Within RPBE//rev-vdW-DF2, the reaction SiH2F* → SiH2* + F* on Mo/Si-terminated tetragonal MoSi2(110) is found to have a barrier height from the adsorbed reactant to the transition state of 0.89 eV.
the reaction Hf(N(CH3)2)(NH2)* → Hf(N(CH3)2)* + NH2* on Hf/N-terminated HfN(100) was studied in optB88-vdW//rev-vdW-DF2 (remark: the same calculation in rev-vdW-DF2 missed its lab check; the program warned about an electronic state; the top lies below the separated reactants or products), where its barrier height from the adsorbed reactant to the transition state equals 1.35 eV.
the surface reaction SiI3OH_ads → SiI3_ads + OH_ads on Mo3Si(110), Si termination was studied in RPBE//rev-vdW-DF2 (remark: DFT didn't follow the whole path), where its barrier height from the adsorbed reactant to the transition state equals 1.35 eV and its transition-state level on the energy profile, with the gas-phase reactant as zero equals 0.60 eV.
the surface reaction chain-C6(ads) → 2 CCC(ads) on the Al-terminated (100) surface of RuAl (chain-C6: a chain of bare carbon atoms) was studied in r²SCAN+rVV10//rev-vdW-DF2 (remark: the same calculation in rev-vdW-DF2 missed its lab check), where its barrier height from the adsorbed reactant to the transition state equals 1.61 eV.
Within optB88-vdW//rev-vdW-DF2, the reaction cyclo[C(C(C)(CH3))CCC(C)CHCH]* → CH3C(C)C(CC)CHCHCC* on Ru(0001) (remark: the same calculation in rev-vdW-DF2 missed its lab check) is found to have a barrier height from the adsorbed reactant to the transition state of 0.94 eV.
Within rev-vdW-DF2, the reaction SiO* → O* + Si* on Ru/Si-terminated CsCl-type RuSi(110) (remark: this method missed its lab check; a pose that displaces a surface atom is lower) is found to have a barrier height from the adsorbed reactant to the transition state of 0.83 eV.
Mo(C6H6)(CO)3* dissociation into Mo(CO)3* and C6H6* on Mo(110) was studied in optB88-vdW//rev-vdW-DF2 (remark: the same calculation in rev-vdW-DF2 missed its lab check; it probably has a faster way to split; only an estimate, as no saddle converged), where its barrier height from the adsorbed reactant to the transition state equals 1.02 eV and its transition-state level on the energy profile, with the gas-phase reactant as zero equals -4.04 eV.
the reaction SiH2CH2CHCH2* → SiHCH2CHCH2* + H* on Si-terminated CoSi2(111) was studied in rev-vdW-DF2 (remark: this method missed its lab check), where its barrier height from the adsorbed reactant to the transition state equals 0.29 eV.
Within r²SCAN+rVV10//rev-vdW-DF2, the elementary step CH3CH(CH2)CH3* → CH3C(CH2)CH3* + H* at the Al/Ni-terminated (110) surface of NiAl (remark: the same calculation in rev-vdW-DF2 missed its lab check) is found to have a barrier height from the adsorbed reactant to the transition state of 0.73 eV.
MoO2(NH)Br2_ads → MoO2Br2_ads + NH_ads on Mo2N(001) (β phase, Mo/N surface termination) was studied in optB88-vdW//rev-vdW-DF2 (remark: the same calculation in rev-vdW-DF2 missed its lab check), where its barrier height from the adsorbed reactant to the transition state equals 1.29 eV.
H abstraction from SiH2N(C(CH3)(NCH3))(CH3)* by the Si-terminated NiSi2(111) surface to give SiHN(C(CH3)(NCH3))(CH3)* and H* was studied in optB88-vdW//rev-vdW-DF2 (remark: the same calculation in rev-vdW-DF2 missed its lab check), where its barrier height from the adsorbed reactant to the transition state equals 0.63 eV.
Within optB88-vdW//rev-vdW-DF2, the reaction cyclo[CH(O)CHCHCHCH]* → (Cp)* + O* on Ir(111) (remark: the same calculation in rev-vdW-DF2 missed its lab check) is found to have a barrier height from the adsorbed reactant to the transition state of 1.03 eV.